Calculated properties

a-SiO₂ with CH₃ bonded to surface Si at 4.1 groups/nm², surface Si atom (bonded to 2 O and 2 C; 1.8 Å below the surface's top heavy atom)
functional: r2SCAN ΔSCF on r2SCAN+rVV10 geometries
remark: its lab check passed, but had no case like this; one small patch, and a learned potential made the glass
core-level Si 2p3/2 binding energy (from the vacuum level, calibrated to one measured line): 106.66 eV
core-level Si 2p3/2 binding-energy shift (relative to the substrate's own line): -1.43 eV
initial-state part of the Si 2p3/2 shift (relative to the substrate's own line): -1.25 eV
final-state (screening) part of the Si 2p3/2 shift (relative to the substrate's own line): -0.18 eV